Simulation summary

1. hexagonal Nb2CN (#187), superlattice with 4/4 periodicity: r2SCAN volume per atom 11.2 Å^3/atom
2. Mn2CuCoSnGe (P-6m2), 1 + 1 superlattice: PBE magnetic moment per atom 1.09 μB/atom